First-principles data

rhombohedral Ni4S3Br2 in R-3m | r²SCAN+rVV10 | magnetic moment 0.00 μB/atom
K3MnH5 in I4/mcm | r²SCAN+rVV10 | magnetic moment 0.00 μB/atom
monoclinic CsSrSbSe4 in P2_1 | r²SCAN+rVV10 | magnetic moment 0.00 μB/atom
tetragonal LaIr2Si2 in P4/nmm | PBE | magnetic moment 0.00 μB/atom
ε-FeSi-type nickel monosilicide | PBE | magnetic moment 0.00 μB/atom
tetragonal LiCdTl in I4mm | r2SCAN | magnetic moment 0.00 μB/atom
monoclinic rhodium triiodide (RhI3) in C2/m | r²SCAN+rVV10 | magnetic moment 0.00 μB/atom
imiterite (Ag2HgS2) in P2_1/c | r2SCAN | magnetic moment 0.00 μB/atom